DFT results

formula; symmetry; system; method; a [angstrom]; lattice parameter c [angstrom]; average of the 4 shortest interatomic distances from the doping site [angstrom]; relative change in volume per atom [%]
Be2SeTe; I-42d; Bi substituting for Te, 1 in 16; r2SCAN; 5.431; 10.77; 2.500; 0.328
CdZnSn2As4; I-4; In substituting for Zn, 1 in 5; r2SCAN; 6.032; 12.01; 2.655; 2.047